First-principles data

When the Sr-Ni-Pb compound SrNiPb3 [I4mm] is calculated with DFT (r2SCAN), the lattice constant a is 4.943 Å, the lattice constant c is 11.16 Å, the density is 9.349 g/cm³, the mean distance to the nearest neighbour is 2.783 Å and the mean distance from Pb to its nearest neighbour is 2.607 Å. We ran DFT (r2SCAN) on a Cu substitutional on Nb in delta′-niobium nitride [P6_3/mmc] (1 out of 18) and found that its lattice constant a is 2.974 Å, its lattice constant c is 5.542 Å, its mean distance from the doped site to its 6 nearest neighbours is 2.273 Å and its change in volume per atom is -0.423 %. When a (110) slab of Pd-Zn compound PdZn5 [Amm2] (slab thickness = 7.0 Å) is calculated with rev-vdW-DF2, the work function is 4.72 eV. We ran DFT (PBEsol) on a neutral interstitial H atom in Pd2SnTe3Se3 [Cm] (simulation box of 27 atoms) and found that its density of states within about 0.4 eV of the Fermi level is 0.447 states/eV per atom. We ran DFT (r2SCAN) on a Mo substitutional on Cu (site 1 of 2) in kesterite-type CZTSe (1 out of 8) and found that its substitution energy is 2.45 eV. When the (010) surface of Ga3Al2P2Sb3 [Cm] (6.2 Å film) is calculated with DFT (r2SCAN), the mean distance to the nearest neighbour is 2.437 Å, the distance between the film's outermost nuclei is 4.871 Å and the shortest distance between two atoms is 2.319 Å. We ran hybrid DFT (HSE06) on a Ru substitutional on Pt in FeSi-type PtAl (1 out of 16) and found that its density of states within about 0.4 eV of the Fermi level is 0.276 states/eV per atom. We ran hybrid DFT (HSE06) on a two-dimensional structure of ScSb3Se4Te2 and found that its computed band gap is 1.33 eV. We ran GAM on the (11-20) surface of TiTaZnC [R3m] (7.7 Å film) and found that its work function is 3.26 eV. We ran hybrid DFT (HSE06) on La3BiO3 [C2/m] and found that its lattice constant a is 13.91 Å, its lattice constant b is 4.142 Å, its lattice constant c is 12.39 Å and its β of the conventional cell is 118.7 °. We ran vdW-DF-cx on a (101) slab of Ca-Mg-Ag compound Ca3MgAg2 [P4/mmm] (slab thickness = 10.4 Å) and found that its work function is 2.44 eV. When CsKO8BrCl [R3m] is calculated with DFT (r2SCAN), the mean electron effective mass is 1.13 electron masses. We ran DFT (PBEsol) on WCu5PtNi [I4mm] and found that its density is 12.69 g/cm³, its mean distance to the nearest neighbour is 2.539 Å, its lattice constant a is 5.273 Å, its lattice constant c is 14.22 Å, its mean distance from Pt to its 12 nearest neighbours is 2.604 Å and its mean distance from Cu to its 12 nearest neighbours is 2.595 Å. We ran DFT (PBEsol) on a (10-11) thin film of Y2C (diyttrium carbide) (~9 Å thick, outermost Y replaced by Lu) and found that its mean distance to the nearest neighbour is 2.355 Å, its height between the outermost atoms is 7.250 Å and its distance from a replaced site to the nearest atom of the rest of the film is 2.283 Å. When Nb2Rh2AsP [P2_1/m] is calculated with hybrid DFT (HSE06), the density of states within about 0.4 eV of the Fermi level is 0.396 states/eV per atom and the energy of mixing from NbRhP and NbRhAs in the Pnma structure is -2.388 meV/atom. When MnPt2Sn4 [R-3m] is calculated with DFT (PBEsol), the elastic constant C13 is 73.01 GPa, the elastic constant C33 is 183.1 GPa, the elastic constant C44 is 45.19 GPa, the largest spin moment on one atom is 3.437 μB, the Poisson's ratio (Hill average) is 0.326 and the longitudinal speed of sound in a polycrystal is 3.855 km/s. We ran vdW-DF3-opt1 on a neutral vacancy on the Pt sublattice (11-fold site) in Pt-Sn compound Pt4Sn [C2/c] (simulation box of 30 atoms) and found that its density of states within about 0.4 eV of the Fermi level is 0.615 states/eV per atom. We ran DFT (PBEsol) on a neutral Zr vacancy in ZrCu4Zn [F-43m] (24-atom cell, from the pure elements) and found that its formation energy is 2.79 eV. We ran DD-RSH-CAM on the rubidium potassium copper antimonide RbK4CuSb2 [R-3m] and found that its computed widest gap near the Fermi level is 1.792 eV and its computed gap between filled and empty levels is 1.792 eV. When Zr3InB [Pm-3m] is calculated with hybrid DFT (HSE06), the bulk modulus is 123 GPa. We ran vdW-DF on In2Ga3P3S3 [Pmm2] and found that its volume is 25.3 Å³ per atom. We ran r2SCAN+rVV10 on a (100) slab of yttrium scandium antimonide YScSb2 [Pmmn] (slab thickness = 8.4 Å) and found that its density of states within about 0.2 eV of the Fermi level is 0.176 states/eV per atom. When a Cl substitutional on S (site 3 of 4) in Pt4S4Se3Te [Pm] (1 out of 8) is calculated with HSEsol, the density of states within about 0.4 eV of the Fermi level is 0.160 states/eV per atom. When the copper tin bismuth telluride CuSnBiTe3 [P2_1/m] is calculated with DFT (r2SCAN), the density of states within about 0.4 eV of the Fermi level is 0.217 states/eV per atom. We ran DFT (PBEsol) on a Pb substitutional on Tl (site 1 of 2) in sodium thallium bismuth iodide NaTl2BiI6 [R3] (12.5% Pb doping) and found that its computed widest gap near the Fermi level is 2.152 eV and its computed gap between filled and empty levels is 0.000 eV. We ran DFT (r2SCAN) on a (100) slab of Y-Rh-Ga compound YRh2Ga2 [P4/nmm] (slab thickness = 4.2 Å) (remark: doubtful) and found that its density of states within about 0.2 eV of the Fermi level is 0.576 states/eV per atom. We ran DFT (r2SCAN) on a Ca substitutional on Ba in cubic barium fluoride [Fm-3m] (1 out of 8) and found that its lattice constant a is 6.107 Å, its mean distance from the doped site to its 8 nearest neighbours is 2.487 Å and its change in volume per atom is -4.163 %. We ran PET-OMat-S+D3(BJ) (machine-learned potential) on a (100) slab of CdTe (cadmium telluride) [Pbca] (slab thickness = 7.8 Å) and found that its surface energy is 0.19 J/m². When a (001) slab of lithium lutetium sulfide LiLuS2 [I4_1/amd] (slab thickness = 8.1 Å) is calculated with r2SCAN+D3(BJ), the ionization potential is 5.24 eV. When BSiGeP [P-4] is calculated with PET-OMat-S (machine-learned potential), the elastic constant C44 is 97.83 GPa, the highest zone-centre vibration of the computed cell is 729.9 cm⁻¹, the Poisson's ratio (Hill average) is 0.194, the Vickers hardness (empirical estimate) is 12.43 GPa, the longitudinal speed of sound in a polycrystal is 7.708 km/s and the transverse speed of sound in a polycrystal is 4.749 km/s. When Hf3CN2 [P-1] is calculated with DFT (r2SCAN), the density of states within about 0.4 eV of the Fermi level is 0.250 states/eV per atom. We ran DFT (r2SCAN) on La3B2N4 [Immm] and found that its volume is 14.2 Å³ per atom.